DFT results

formula	symmetry	case	method	surface energy [J/m2]
NbCo2Ni	R-3m	(0001) surface, 6.2 Å film	SevenNet-l3i5 (machine-learned potential)	1.97